Calculated properties

crystal; case; functional; remark; result
OH-terminated anatase TiO₂(001) with 4.7 terminal OH groups per nm²; reaction O-H* + TiCl4 → O-TiCl3* + HCl (first ligand exchange), periodic surface cell, 1.28 nm²; r²SCAN+rVV10; not checked against measurements; ΔE_rxn from the separated reactants to the separated products, at the most favourable site found -0.48 eV
reaction Ru(C6H6)* → Ru(cyclo[CCHCHCHCHCH])* + H* on Ru(10-11); -; optB88-vdW//rev-vdW-DF2; this method puts whole depositions too far uphill; reaction energy for separately adsorbed reactants and products -0.31 eV
reaction AlH₂Br(a) → AlHBr(a) + H(a) on Al-terminated γ-TiAl(110); -; optB88-vdW//rev-vdW-DF2; "this method puts whole depositions too far uphill; a bond is so stretched that an adsorbate may be little more than its pieces"; reaction energy for separately adsorbed reactants and products -0.26 eV
unpassivated (100) surface of silicon with p(2×2)-ordered asymmetric dimers; etch step ClF3(g) → ClF (near the surface, with no covalent bond to it) + 2 F (each on 1 Si) (ClF3 breaking its Cl-F bond), supercell cross-section 1.18 nm²; r²SCAN+rVV10; not checked against measurements; reaction energy ΔEr (product relative to isolated reactants) -8.16 eV